* loss of H⁺ and 3 H2O from [Pb(C4H5O6)(H2O)4]⁺ in water to give [Pb(C4H4O6)(H2O)], ligand, in any protonation state: L-tartrate: ωB97M-V/C-PCM//B3LYP-D4 with no outer waters and a literature proton hydration energy (remark: the same calculation in ωB97M-V/SMD missed its lab check) −log₁₀ K_a (T = 25 °C) -3.1
* a-Ga-Zn-O (cation ratio Ga:Zn = 5:1), O atom (bonded to 3 Ga; 2.80 Å from the defect) at interstitial H (charge -1; as H on metal; nearest metals Ga at 1.5 Å, Zn at 2.0 Å, Ga at 3.0 Å, Ga at 3.3 Å and Ga at 3.3 Å): r2SCAN (remark: such values missed their lab check; a learned potential made the glass; usually not the lowest form at this charge; includes a lasting rearrangement of the glass) ¹⁷O QCC (C_Q) 4.75 MHz, asymmetry parameter η of the electric field gradient tensor 0.10
* initially bare diamond(100), with symmetric dimers (2×1), after adsorbing 7.9 HCl per nm², 1.01 nm^2 surface supercell: HSE06//r²SCAN+rVV10 (remark: r2SCAN+rVV10 missed its lab check on level shifts; r2SCAN+rVV10's magnetism here may be an artefact) E_vac(modified) − E_vac(unmodified), each relative to the potential deep in the slab -0.43 eV
* H3O⁺-assisted hydrolysis of the Zr–N bond of ZrF3-NHZr(OH)3 (a model cluster for the oxidized zirconium nitride surface) in water, with 3 extra water molecules treated explicitly, 1 mol L⁻¹ etchant, via hydrolysis: r²SCAN-D4/SMD//B3LYP-D4 (remark: this method missed its lab check; includes the metal's uptake of water; the metal may hold too few waters; forms with a further bridge, which can be much lower, were left out) Gibbs free energy of association of the separated reactants into the reactant complex at 25 °C -177.9 kJ mol⁻¹, TS ΔG relative to infinitely separated reactants, Zr-N cleavage and H transfer, 25 °C -117.8 kJ mol⁻¹
* α-Al2O3 (R-3c), Mg on Al's site next to Y on Al's site, in its lowest form at each charge: HSE06 (remark: the supercell may bias an open shell's anisotropy; not checked against measurements) change in defect formation energy at -1.5% volumetric strain under hydrostatic deformation, charge state 0 412 meV, change in defect formation energy at +1.5% volumetric strain under hydrostatic deformation, charge state 0 -408 meV, formation energy at -2% (001) biaxial strain relative to the unstrained crystal, q = 0 1020 meV, formation energy at +2% (001) biaxial strain relative to the unstrained crystal, q = 0 -1029 meV, strain-induced shift in formation energy for the lowest-energy defect orientation, uniaxial stress along [100], -1% strain, q = 0 146 meV, strain-induced shift in formation energy for the lowest-energy defect orientation, uniaxial stress along [100], +1% strain, q = 0 -217 meV
* pristine Ru(0001), O atom (bonded to N, and to Ru of the surface) of intact adsorbed Co(CO)3(NO), areal coverage of 0.99 per square nanometer: PBEsol ΔSCF on r²SCAN+rVV10 geometries (remark: its lab check passed, but had no case like this; partly dissociated, with a bond stretched by over 18%) O 1s BE (vs. E_F, one-point calibration to experiment) 530.81 eV
* HfZrO4 (Pc), F on O's site next to F on O's site, polar orthorhombic phase, Hf and Zr in alternate (001) planes, charge +1, spin 1/2, on the O site with 1 Hf and 2 Zr at a mean 2.11 Å and the O site with 2 Hf and 1 Zr at a mean 2.11 Å, about C1 symmetry: DD-PBE0 on HSE06 geometries (remark: this charge is never the stable one) total spin population on the F atoms 0.04 electrons, total spin population on the Hf atoms 0.10 electrons, total spin population on the O atoms 0.26 electrons, total spin population on the Zr atoms 0.60 electrons
* bixbyite In2O3, Ga(In)–V(In) center, at In sites with 6 O neighbors (average 2.19 Å) and 6 O neighbors (average 2.19 Å), spin moment 3 μB in the +2 charge state and 2 μB in the +1 charge state: r2SCAN (remark: the same atoms are lower as another defect; the carrier changes its orbital on the way; the host also self-traps holes; such barriers missed their lab check, and real ones can be far lower) classical activation energy for hole capture at charge +1, from the CC diagram 0.05 eV
* gas-phase reaction Hf(N(CH3)2)3Cp + cyclo[NHSiH2NHSiH2] → Hf(NHSiH2NHSiH2(cyclo[CHCHCHCHCH]))(N(CH3)2)3, second reactant: a molecular model of a silazane ring of two Si; surface modeled: silicon nitride: transition-state theory with Eckart tunneling on ωB97M-V//ωB97X-D3(BJ) (remark: not checked against measurements; another of the model's groups binds in the highest saddle, which may lie too low; a structure keeps a stray imaginary mode; part of the path wasn't followed, so the barrier may be higher) decadic logarithm of the reaction rate constant in cm³ per molecule per second at 100 °C in the high-pressure limit -26.5, decadic logarithm of the reaction rate constant in cm³ per molecule per second at 200 °C in the high-pressure limit -24.4, decadic logarithm of the reaction rate constant in cm³ per molecule per second at 300 °C in the high-pressure limit -23.0, decadic logarithm of the reaction rate constant in cm³ per molecule per second at 400 °C in the high-pressure limit -22.0
* the reaction SiF3I* → SiF2I* + F* on Si-terminated Mo5Si3(110): optB88-vdW//rev-vdW-DF2 (remark: the same calculation in rev-vdW-DF2 missed its lab check; the saddle is mainly another motion than the bond's breaking) energy barrier for the surface reaction from the adsorbed initial state 0.91 eV, E_TS − E(gas-phase reactant) 0.51 eV
* gaseous CuH(dmap), name: (1-dimethylamino-2-propoxo)hydridocopper: G0W0@ωB97X-D3(BJ)//ωB97X-D3(BJ) (remark: not checked against measurements) electron binding energy of occupied level 1, numbered downward from the highest with degenerate levels taken together 8.8 eV, electron binding energy of occupied level 2, numbered downward from the highest with degenerate levels taken together 9.1 eV, electron binding energy of occupied level 3, numbered downward from the highest with degenerate levels taken together 9.5 eV, electron binding energy of occupied level 4, numbered downward from the highest with degenerate levels taken together 10.3 eV, electron binding energy of occupied level 5, numbered downward from the highest with degenerate levels taken together 10.8 eV, electron binding energy of occupied level 6, numbered downward from the highest with degenerate levels taken together 10.8 eV
* amorphous InGaZnO4, O atom (of those within 4 Å) whose 1s level changes most at an O vacancy holding one H (charge -1; with two electrons trapped on metals): HSE06 on r²SCAN geometries (remark: such values missed their lab check; a learned potential made the glass; most sites may ionize in a larger cell; some sites aren't minima in HSE06; some sites include a lasting rearrangement of the glass; most sites are probably less stable than at charge +1) average magnitude of C_Q = e²qQ/h for ¹⁷O over the 9 sites with a bonding environment of 2 In and 1 Ga 4.61 MHz, mean absolute value of C_Q(O-17) over the 7 sites bonded to 2 In, 1 Ga plus 1 Zn 3.06 MHz, average magnitude of C_Q = e²qQ/h for ¹⁷O over the 4 sites with a bonding environment of 2 In and 2 Zn 3.39 MHz, mean absolute value of C_Q(O-17) over the 7 sites bonded to 1 In, 1 Ga plus 1 Zn 5.25 MHz, mean absolute value of C_Q(O-17) over the 5 sites bonded to 1 In, 1 Ga plus 2 Zn 2.57 MHz, average magnitude of C_Q = e²qQ/h for ¹⁷O over the 6 sites with a bonding environment of 1 In and 3 Zn 3.18 MHz
* zb-AlN:In,La with In on 8.33% and La on 8.33% of cation sites, fully relaxed Al40In4La4N48 supercell, one special quasi-random structure: r²SCAN+rVV10 average Bader charge of Al 2.48 e, average Bader charge of La 1.79 e, average Bader charge of In 1.48 e, average Bader charge of N -2.34 e
* (111) surface of platinum with 25% of its fcc hollows occupied by oxygen in a 2×2 superstructure, C atom (in C2H3O; bonded to 3 H and C) of reacted acetic acid (split into C2H3O (on O and Pt) and OH (on Pt)), areal coverage of 0.94 per square nanometer: r²SCAN+rVV10 (remark: other products may be lower) C-H bond distance 1.09 Å, C–C bond length 1.50 Å, vertical distance above the highest heavy atom of the adsorbate-free surface 3.0 Å
* product complex of the gas-phase ligand exchange Hf(N(CH3)2)4 + Si2H6 → HfH(N(CH3)2)3 + CH3N(CH3)SiH2SiH3, in the singlet electronic state: ωB97X-D3(BJ) r_Si–N (bond formed during the reaction) 1.82 Å, Mayer bond order (MBO) of the Si–N bond created during the reaction 0.84
* [WO4]²⁻(aq) + C6H5NO2(aq) ⇌ [WO3(C6H4NO2)(OH)]²⁻(aq), ligand, in any protonation state: picolinate: ωB97M-V/SMD//B3LYP-D4 with 12 explicit outer waters (remark: not checked against measurements, and ωB97M-V/SMD's mean absolute error on binding constants is 2.5 log units) log10(K_eq) at T = 25 °C 4.3, standard Gibbs energy of reaction (Δ_rG°) at 25 °C -24.4 kJ mol⁻¹
* S-doped Si (Fd-3m, 7.7×10²⁰ cm⁻³, 1.56 at.% substitutional S), periodically repeated neutral dopants, lattice constants fixed at the undoped r2SCAN values, no SOC: LAK on r²SCAN geometries (remark: not checked against measurements; its carriers are neither clearly free nor bound) host-core-aligned shift of the valence band maximum (VBM) with doping -0.094 eV, Bloch character retained by the valence band edge 96 %, VBM weight on S 1.5 %
* interstitially incorporated Bi in amorphous La2O3, average of the lowest-energy sites of the cells: r2SCAN (remark: not checked against measurements; a learned potential made the glass; charge or spin leaves the guest in some cells; a charge between them is left out, as it didn't stay on the guest) ε(+5/+3) − E_v 0.28 eV
* amorphous Ga-Zn oxide (Ga:Zn = 1:5), O atom (bonded to 4 Zn; 3.39 Å from the defect) at an O vacancy (charge +2; the missing O was bonded to 1 Ga and 3 Zn; nearest metals Zn at 1.8 Å, Zn at 2.1 Å, Zn at 2.3 Å, Ga at 2.5 Å and Zn at 3.2 Å): LAK on r²SCAN geometries (remark: such values missed their lab check; a learned potential made the glass) ¹⁷O QCC (C_Q) 1.51 MHz
* hydroxylated (001) face of monoclinic-phase ZrO2 with bridge-bonded OH at an areal density of 7.5 nm⁻², band of the Mo-O stretch of O bonded to Mo and Zr (one mode per cell) at the reacting site after the step O-H* + MoO2Cl2 → O-MoO2Cl* + HCl, supercell cross-section 1.1 nm²: PBEsol (remark: not checked against measurements; the product may have lower forms; rough, from few k-points) sum of the two in-plane components of the infrared intensity per cell 430 km/mol
* amorphous In-Ga-Zn oxide (In:Ga:Zn = 1:4:1), O atom (neighbours Ga at 1.86 Å (which has 3 O), Zn at 2.00 Å (4 O), Zn at 2.05 Å (5 O), In at 2.13 Å (5 O); 3.58 Å from the defect) at an O vacancy holding one H (charge 0; as H on metal; the missing O was bonded to 1 In and 2 Ga; nearest metals Ga at 1.7 Å, Ga at 1.9 Å, In at 2.4 Å, Ga at 3.4 Å and Zn at 3.5 Å): r2SCAN (remark: not checked against measurements; a learned potential made the glass; it may ionize in a larger cell; this form is never the stable one in HSE06) isotropic hyperfine interaction constant of the ¹⁷O nucleus -73.3 MHz, smallest-magnitude principal value of the ¹⁷O hyperfine tensor -64.3 MHz, principal value of A(¹⁷O) with the second-largest magnitude -64.7 MHz, largest-magnitude principal component of the oxygen-17 hyperfine interaction -90.9 MHz
* SiO2/Si3N4 stack, O vacancy (charge +2; 5.1 Å into the amorphous SiO2 from the interface; nearest its centre are O at 2.2 Å, O at 2.4 Å and Si at 2.5 Å) in a stack: PBEsol on HSE06 geometries (remark: atoms' shifts narrowly missed their lab check; one small model of the interface) initial-state contribution to the defect-induced O 1s binding-energy shift ΔE_B of an individual atom 3.1 Å from the defect center (algebraically lower of 2 distinct shifts at that distance) 1.15 eV, initial-state O 1s BE shift due to the defect for the atom with the higher of 2 distinct values 3.1 Å from its center 1.69 eV, initial-state O 1s binding energy shift due to the defect, for a single atom 3.2 Å from the defect centre 0.98 eV, initial-state Si 2p binding energy shift due to the defect, for a single atom 3.4 Å from the defect centre 1.32 eV, initial-state Si 2p binding energy shift due to the defect, for a single atom 3.5 Å from the defect centre 1.40 eV, initial-state O 1s binding energy shift due to the defect, for a single atom 3.6 Å from the defect centre 0.90 eV
* fluorinated m-HfO2(-111) at a coverage of 18.3 F atoms nm⁻², surface Hf atom (bonded to 3 O and 4 F, and to S of the adsorbate; 2.1 Å below the adsorbate-free surface's top heavy atom) beside intact adsorbed BuSH, areal coverage of 0.76 per square nanometer: r²SCAN ΔSCF on r²SCAN+rVV10 geometries (remark: its lab check passed, but had no case like this; the surface is metastable, as it has a lower form; a bond of the surface opens; less sure, as electrons probably drifted into a level that the hole pulls down; less sure for a transition metal in a compound) Hf 4f7/2 core-level shift with respect to the substrate line 0.82 eV, final-state (screening) contribution to the Hf 4f7/2 binding energy shift from the substrate line 0.06 eV
* amorphous SiO2 with 4.1 Si-CH3 per nm², Hf atom (in C12H28HfO4; bonded to 4 O, and to O of the surface) of reacted Hf(OiPr)4 (split into C9H21HfO3 (on O) and C3H7O (on Si)), coverage 0.34 per nm²: PBEsol ΔSCF on r²SCAN+rVV10 geometries (remark: its lab check passed, but had no case like this; one small patch, and a learned potential made the glass; its calibration, in a metal, may not carry over; other products may be lower; less sure for a transition metal in a compound) Hf 4f7/2 binding energy (referenced to the vacuum level of the adsorbate-free surface, calibrated to one measured line) 20.89 eV
* substitutional Fe on the B site (Fe_B) in freestanding monolayer h-BN: rev-vdW-DF2 (remark: depends on the cell's size; not checked against measurements) neutral formation energy E_form (μ_Fe from bcc Fe, μ_B from α-B) 6.39 eV
* TaN (P-62m, no. 189), sodium impurity atoms dissolved, rich limits from the elemental reference phases or the onset of spontaneous vacancy formation, neglecting secondary compound phases: PBEsol on r²SCAN geometries (remark: not checked against measurements; may not be converged with the cell's size; this route is in doubt) Ta-rich equilibrium activation enthalpy of interstitial diffusion, with its most stable site as the zero of energy 9.02 eV, N-rich equilibrium activation enthalpy of interstitial diffusion, with its most stable site as the zero of energy 11.70 eV
* NbSi2 (P6222, no. 180), V_Nb–O complex, O coordinated by 3 Si, vacancy formation energy included, O from H2O releasing H2, removed Nb referenced to elemental Nb: PBEsol on rescaled r²SCAN geometries (remark: not checked against measurements) E_sol (no ZPE) 4.52 eV, dissolution energy with r2SCAN zero-point correction 4.30 eV
* hexagonal La2O3, Co(La), charge -2, spin 1, about C1 symmetry, nucleus: La with 7 O at 2.37 to 2.71 Å and 1 Co at 3.10 Å, 3.1 Å from the atom with the most spin: DD-PBE0 on HSE06 geometries (remark: hardly checked against measurements for such a metal; the isotropic part lacks core polarization) A_iso(¹³⁹La) -3.52 MHz, b(¹³⁹La) (A∥ = a_iso + 2b) -0.52 MHz
* gaseous BCl2(SMe), name: dichloro(methanethiolato)borane: binary-encounter-Bethe (BEB) theory on G0W0 levels//ωB97X-D3(BJ) (remark: this method missed its lab check) maximum total ionisation cross section by electron impact 15.3 Å²
* the transition state of the gas-phase ligand exchange SiF4 + SiH2I2 → SiF3I + SiH2FI, singlet path: ωB97X-D3(BJ) abs(ν_imag) 182 1/cm, Hirshfeld charge of the first reactant fragment -0.20 e
* N diffusion along the Σ7 (321)[-111] symmetric tilt grain boundary in bcc Mo: PBEsol (remark: the same calculation in r2SCAN missed its lab check) energy of substitutional N relative to the lowest-energy N configuration there 1.28 eV, energy difference between interstitial N and the most stable state of N there 0.00 eV
* three-coordinate As bonded to three C atoms in place of a dangling-bond Si near the boundary between SiO2 and the ±(0001) faces of 4H-SiC, 0.8 Å deep in 4H-SiC, interface 1, Si-face (0001) 4H-SiC/SiO2: TASK (remark: one site in one model; shallow levels aren't counted) equilibrium defect charge at E_F − E_V = 0, referenced to the 4H-SiC valence band 1 e, stable charge state for E_F at the 4H-SiC conduction band minimum 0.00 e